Calculated properties

Task: estimate the MS1 result for Hf$_3$Ge$_2$ in P4/mbm, no. 127 (remark: doubtful: it includes the strain energy of another functional's geometry).
Answer: formation energy -0.75 eV/atom

Q: What does DFT (LDA) give for PbCd$_3$Se$_4$ in I-42m, no. 121 (remark: doubtful: it includes the strain energy of another functional's geometry)?
A: The formation energy is -0.42 eV/atom.

Q: What does DFT (LDA) give for Ca$_2$Pd$_6$Ga in C2/m, no. 12 (remark: doubtful: it includes the strain energy of another functional's geometry)?
A: The formation energy is -0.63 eV/atom.

Q: What does SCAN+rVV10 give for a 2D slab of ordered GaTe$_{0.5}$S$_{0.5}$ in P6$_3$mc, no. 186 (1 ML) (remark: doubtful: it includes the strain energy of another functional's geometry)?
A: The formation energy is -0.43 eV/atom.

Q: What does hybrid DFT (HSE06) give for Ag$_5$Al$_7$ in Cmmm, no. 65?
A: The formation energy is -0.01 eV/atom.

Q: What does DFT (r2SCAN) give for Sr$_2$CuO$_2$ClI in I4mm, no. 107?
A: The formation energy is -2.19 eV/atom.

Q: What does SOGGA give for Zr$_4$CuC$_2$N in R-3m, no. 166 (remark: doubtful: it includes the strain energy of another functional's geometry)?
A: The formation energy is -0.96 eV/atom.

Q: What does DFT-PBEsol give for ordered Cs$_{0.25}$Li$_{0.75}$Ta$_{0.75}$Nb$_{0.25}$S$_3$ in R-3, no. 148?
A: The formation energy is -1.00 eV/atom.

Q: What does DFT-PBEsol give for Li2RuSnO6 in #34?
A: The formation energy is -1.46 eV/atom.

Q: What does DFT (LDA) give for In2Sn7 in P-31m (remark: doubtful: it includes the strain energy of another functional's geometry)?
A: The formation energy is 0.04 eV/atom.

Task: estimate the rSCAN result for TiV$_2$SnO in Cmcm, no. 63 (remark: doubtful: it includes the strain energy of another functional's geometry).
Answer: formation energy -0.98 eV/atom

Task: estimate the DFT-PBEsol result for Hf$_6$PtTe$_2$ in P-62m, no. 189.
Answer: formation energy -0.62 eV/atom

Task: estimate the PET-MAD-S 1.6 (machine-learned potential) result for ordered Na$_{0.75}$Li$_{0.25}$N$_3$ in C2/m, no. 12.
Answer: formation energy -0.18 eV/atom

Task: estimate the DFT (r2SCAN) result for Nb2RuCo3 in P63/mmc.
Answer: formation energy -0.10 eV/atom

Task: estimate the hybrid DFT (HSE06) result for HfZrWTiTe8 in C2 (remark: doubtful: it includes the strain energy of another functional's geometry).
Answer: formation energy -0.64 eV/atom

Task: estimate the DFT (r2SCAN) result for SrCaAg$_3$ in Cmcm, no. 63.
Answer: formation energy -0.28 eV/atom